First-principles data

VN (space group P$\bar{6}$m2, #187), Fe diffusion via vacancies, substituting for V, as a complex with a vacant V site / r²SCAN (remark: not checked against measurements; activation energies built on it missed their lab check) / migration energy in the (001) plane: 2.24 eV / upper bound on the 3D migration barrier: 2.70 eV / energy of the highest solute–vacancy exchange transition state above the lowest-energy solute–vacancy pair: 1.77 eV
PtAl2 (space group Fm-3m), Zn migration by the vacancy mechanism, on Al's site, paired with a vacancy of Al / r²SCAN (remark: not checked against measurements; activation energies built on it missed their lab check) / 3D migration barrier: 1.01 eV / energy of the highest solute–vacancy exchange transition state above the lowest-energy solute–vacancy pair: 0.68 eV
diffusion of the B interstitial or interstitialcy along the Σ3 (112)[1-10] symmetric tilt grain boundary in diamond-cubic Si, charge state q = +1 / r²SCAN (remark: not checked against measurements; no finite-size charge correction) / migration barrier along [1$\bar{1}$0]: 1.37 eV / migration barrier along [11$\bar{1}$]: 1.63 eV / lowest activation energy for migration along the boundary minus that in the bulk: 0.63 eV
NiSi (space group Pnma, #62), Hf diffusion via vacancies, substitutional on the Ni site, paired with a Ni vacancy, b < a < c setting / r²SCAN (remark: not checked against measurements; an upper bound; activation energies built on it missed their lab check) / migration energy along [010]: 2.15 eV / upper bound on E$_{m}$ for in-plane migration in (001): 2.78 eV / upper bound on the 3D migration barrier: 2.85 eV / energy of the highest solute–vacancy exchange transition state above the lowest-energy solute–vacancy pair: 0.78 eV